DFT results

compound & space group & theory & mean atoms-in-molecules (AIM) basin volume for Co [Å³] & mean atoms-in-molecules (AIM) basin volume for Sc [Å³] & mean atoms-in-molecules (AIM) basin volume for Br [Å³] \\
\hline
CoSc7Br12 & R-3 & r2SCAN+rVV10 & 27.8 & 11.6 & 34.5 \\